According to GGA-PBEsol, Co6NiPt (P4/mmm, No. 123) ((2,2) superlattice) has an electronic DOS in a window of about ±0.4 eV centered on the Fermi energy of 1.131 states/eV per atom, a near-EF spin polarization of -62.58 % and a maximum site-projected spin moment of 1.723 μB.
At the DFT-LDA level, AlB2 (P6/mmm, No. 191) shows an electronic DOS in a window of about ±0.4 eV centered on the Fermi energy of 0.120 states/eV per atom.
According to vdW-DF2, ZrTaV4 (F-43m, No. 216) ((1,1) superlattice) has an electronic DOS in a window of about ±0.4 eV centered on the Fermi energy of 1.744 states/eV per atom, a G_Hill of 16.72 GPa, a Hill Young's modulus EH of 48.40 GPa, a max. Γ phonon freq. (computed cell) of 297.8 cm-1, a Hill-averaged Poisson ratio of 0.448 and a polycrystalline longitudinal elastic wave velocity vl of 4.727 km/s.
At the GGA-PBEsol level, Mo3MnInSnC2 (P3m1) (1 + 1 superlattice) shows an electronic DOS in a window of about ±0.4 eV centered on the Fermi energy of 0.663 states/eV per atom, a near-EF spin polarization of -14.81 % and a maximum site-projected spin moment of 1.283 μB.
At the BLYP level, ordered Ta0.5Nb0.5Co3 (P4/mmm, No. 123) ((1,1) superlattice) shows an electronic DOS in a window of about ±0.4 eV centered on the Fermi energy of 0.999 states/eV per atom.
At the WC level, Mg2Y3Al (P-3m1, No. 164) shows an electronic DOS in a window of about ±0.4 eV centered on the Fermi energy of 0.883 states/eV per atom.
According to HSE, CrHfCN (Pmma) (2 + 2 superlattice) has an electronic DOS in a window of about ±0.4 eV centered on the Fermi energy of 0.141 states/eV per atom, a near-EF spin polarization of 25.37 % and a maximum site-projected spin moment of 2.511 μB.
According to HSE12s, YGe2 (P6/mmm, No. 191) has an electronic DOS in a window of about ±0.4 eV centered on the Fermi energy of 0.412 states/eV per atom.
At the TPSS level, TaNbCrMoC2 (P3m1) (1 + 1 superlattice) shows an electronic DOS in a window of about ±0.4 eV centered on the Fermi energy of 0.458 states/eV per atom.
At the HSE level, MoWAg2CuAl3 (P4mm, No. 99) ((1,1) superlattice) (remark: doubtful: the average over energy may be far from the value at the Fermi level itself, and can even change the other way) shows an electronic DOS in a window of about ±0.4 eV centered on the Fermi energy of 0.397 states/eV per atom.
According to GGA-PBEsol, CoIr2PdSi4 (Pm, No. 6) has an electronic DOS in a window of about ±0.4 eV centered on the Fermi energy of 0.299 states/eV per atom.
According to AM05, Sr2La2CoRh (Amm2, No. 38) ((1,1) superlattice) has an electronic DOS in a window of about ±0.4 eV centered on the Fermi energy of 0.988 states/eV per atom.
According to rSCAN, D022 NbAl3 (I4/mmm, No. 139) has an electronic DOS in a window of about ±0.4 eV centered on the Fermi energy of 0.162 states/eV per atom.
At the r²SCAN level, Ti2GaC MAX phase (P63/mmc) shows an electronic DOS in a window of about ±0.4 eV centered on the Fermi energy of 0.358 states/eV per atom.